{"compound": "Eu2O2S", "space_group": "P-3m1", "system": "(11-20) surface, 5.8 Å film", "method": "GGA-PBEsol", "density of states within about 0.2 eV of the Fermi level [states/eV per atom]": 1.779, "spin polarisation near the Fermi level [%]": 100}